an adatom of F on free-standing monolayer GaSe was studied in DFT-HSE06 (remark: the same atoms are lower as another defect; such values missed their lab check), where its transition level ε(+1/0) measured from the VBM equals 0.94 eV, its transition level ε(+1/0) measured down from the CBM equals 1.91 eV, its (+1/0) charge transition level relative to the vacuum level equals -5.37 eV, its transition level ε(0/-1) measured from the VBM equals 1.61 eV, its transition level ε(0/-1) measured down from the CBM equals 1.24 eV and its (0/-1) charge transition level relative to the vacuum level equals -4.70 eV.
the gas-phase reaction [Y(NMe2)3]2 → 2 Y(NMe2)3 was studied in r2SCAN-D4//PBE0-D3(BJ) (remark: not checked against measurements), where its dissociation enthalpy at 298 K equals 239.9 kJ/mol.
Within rev-vdW-DF2 on r2SCAN+rVV10 geometries, one Y atom on a free-standing 1H-MoS2 sheet with an isolated Mo vacancy (remark: not checked against measurements; leaving the opening costs more) is found to have a penetration barrier through the sheet from the most stable site of 3.46 eV.
A C atom (bonded to 2 H, C and Al; C-C 1.54 Å, C-Al 2.00 Å) of intact adsorbed AlEt3 on clean (0001)-oriented α-Al2O3 surface (at a coverage of 0.73/nm²) was studied in HSE06 ΔSCF on r2SCAN+rVV10 geometries (remark: not checked against measurements; at best metastable, as a reacted form is lower), where its C 1s BE shift from C bound to 2 H, C and Al in gas-phase TEAl equals -1.15 eV.
Sn on Ga's site next to interstitial O in InGaZnO4 in P2/m (Ga and Zn ordered in rows, charge 0, spin 1/2, about C1 symmetry, nucleus: O with 1 Ga at 1.96 Å and 3 In at 2.14 to 2.32 Å, 2.38 Å from the atom with the most spin) was studied in PBEsol on HSE06 geometries (remark: this charge is never the stable one), where its isotropic part of the ¹⁷O hyperfine tensor equals -27.4 MHz, its b(¹⁷O) in A∥ = a + 2b equals -19.0 MHz, its ¹⁷O nuclear quadrupole coupling e²Qq/h equals -1.69 MHz and its net spin within the atom's Voronoi cell equals 0.117 electrons.
gaseous IrMe(CO) (name: carbonyl(methyl)iridium) was studied in ωB97M-V//ωB97X-D3(BJ), where its spin multiplicity of the lowest electronic state equals 1.
The band of the Al-N stretch of NH2 bonded to Al (mixed with the motion of the slab's own bonds; the higher in wavenumber of 2 such; one mode per cell) on AlN(0001) with three NH2 and one NH3 per four surface Al atoms (one adsorbate on each) (slab model with a cell area of 1.0 nm²) was studied in r2SCAN+rVV10 (remark: the slab has an unscreened polarization field), where its average length of the bonds undergoing the stretching vibration equals 1.855 Å and its Cartesian harmonic force constant k coupling the two atoms along their bond equals 13.0 eV/Å².
The reaction O(surface) + Cl2(g) → 2 Cl(surface) + 1/2 O2(g) on initially pristine α-quartz SiO2(0001) siloxane surface in which 0.7 oxygen atoms per nm² have each been exchanged for 2 Cl (in-plane supercell area: 1.44 nm2) was studied in RPBE//r2SCAN+rVV10 (remark: not checked against measurements), where its mean differential reaction energy over the range from zero to this coverage equals 1.19 eV.
a parallel bilayer of BN midway between Ab Bc and Ab Ca stacking (ε_xx = ε_yy = -4%, atomic planes listed from the bottom, A/B/C for anions and a/b/c for cations) was studied in r2SCAN+rVV10 (remark: not checked against measurements), where its energy relative to Ab Bc stacking equals 3.83 meV per unit cell and its vertical separation between the closest atomic planes of neighboring layers equals 3.315 Å.
Within B2GP-PLYP-D3(BJ)//ωB97X-D3(BJ), the gas-phase electron–CrOF collision process yielding the CrO⁺ fragment ion, a neutral F atom and 2 free electrons (remark: not checked against measurements; spin-contaminated) is found to have a thermodynamic threshold (T = 0 K) of 13.96 eV.
Within ωB97M-V//ωB97X-D3(BJ), the gas-phase dissociative ionization e⁻ + CuCl(NCMe) → CuCl⁺ + MeCN + 2 e⁻ (NCMe: acetonitrile) (remark: not checked against measurements) is found to have a thermodynamic threshold (T = 0 K) of 11.73 eV.
Within ωB97M-V//ωB97X-D3(BJ), the reaction Te(NH2)2⁺(g) → Te(NH2)(g) + NH2⁺(g) (remark: not checked against measurements) is found to have a 0 K dissociation energy of 5.63 eV.
Within ωB97M-V with measured sublimation enthalpies, the reaction Ru(Me-amd)2(CO)2(g) + 4 (CH3)2NNH2(g) → Ru(s) + 4 CH3NCH2(g) + 8 HCN(g) + 2 CO(g) + 11 H2(g) (Me-amd: N,N'-dimethylacetamidinate) (remark: this method missed its lab check) is found to have a reaction enthalpy ΔH at T = 298 K of 12.17 eV.
the gas-phase dissociative electron attachment e⁻ + In(CF3) → In + CF3⁻ was studied in r2SCAN-D4//ωB97X-D3(BJ) (remark: not checked against measurements), where its thermodynamic threshold (T = 0 K) equals 0.75 eV.
an in-plane Te divacancy in free-standing monolayer 2H-MoTe2 was studied in r2SCAN+rVV10 (remark: not checked against measurements), where its E_b (neutral defects, positive = bound) equals 0.20 eV.
one Ti atom adsorbed on 2% biaxially tensile-strained free-standing monolayer h-BN with a single B vacancy (where the adatom comes to rest) was studied in r2SCAN+rVV10, where its Bader charge on the Ti atom equals 1.58 e, its Hirshfeld magnetic moment of Ti equals 0.95 μB, its net spin moment equals 1 μB and its nearest-neighbor Ti–N distance equals 1.86 Å.
loss of a neutral Cl atom from gaseous SeCl⁻ to give Se⁻ was studied in ωB97M-V//ωB97X-D3(BJ) (remark: not checked against measurements), where its 0 K dissociation energy equals 3.13 eV.
An N atom (bonded to 2 C, and to Si of the surface) of intact adsorbed pyridine on bare Si(100), with buckled dimers (p(2×2)) (coverage 0.85 per nm²) was studied in r2SCAN ΔSCF on r2SCAN+rVV10 geometries (remark: not checked against measurements), where its initial-state part of the N 1s shift (relative to N bonded to 2 C in gaseous pyridine) equals 3.57 eV.
Within DFT-PBEsol, wurtzite AlN alloyed with Zn and Zr at 8.33% and 8.33% of the cation sites, respectively ((0001) growth plane, -2% biaxial strain, disorder represented by a single quasi-random Al40Zn4Zr4N48 supercell) (remark: the same calculation in r2SCAN+rVV10 missed its lab check) is found to have a piezoelectric coupling coefficient k_t^2 of 5.6 %.
Within r2SCAN+rVV10 on rescaled rev-vdW-DF2 geometries, Ga in place of one Ir atom 3.8 Å below the Ir(100) surface (remark: the same calculation in rev-vdW-DF2 missed its lab check on pure metals; the real surface reconstructs, unlike this one) is found to have a substitutional incorporation energy (Ga source: gaseous GaH3 minus 3/2 H2, Ir sink: crystalline Ir) of -1.93 eV.
the gas-phase dissociation SiH(NHMe) → SiH + NHMe was studied in PBE0-D3(BJ)//ωB97X-D3(BJ) (remark: not checked against measurements), where its ΔE_diss(0 K) equals 4.18 eV.
Within transition-state theory on optB88-vdW//r2SCAN+rVV10, the reaction CHO2* → H* + CO2 at a full inhibitor layer of HCOOH (bound by HCOOH → CHO2* + ½ H2; 6.7 per nm²) on clean Cu(111) surface (1.48 nm² periodic slab model) (remark: r2SCAN+rVV10 missed its lab check on layers' densities and losses; a higher saddle may lie on the way; other bonds change too) is found to have an Arrhenius E_a,fwd at 250 °C of 0.78 eV, a log10[k₊ (s⁻¹)] for the forward reaction at 250 °C of 6.3 and a log10 of the backward rate constant (s⁻¹) at 250 °C of 4.4.
the rubidium–gold neutral-atom pair in isolation (lowest state identified, spin-unrestricted SCF) was studied in scalar-relativistic r2SCAN, where its ⟨S²⟩ at 2.4 Å equals 0.00.
Within B2GP-PLYP-D3(BJ)//ωB97X-D3(BJ), the gas-phase DEA reaction PbS2 + e⁻ → PbS⁻ + S (remark: not checked against measurements) is found to have a thermodynamic threshold (T = 0 K) of 0.68 eV.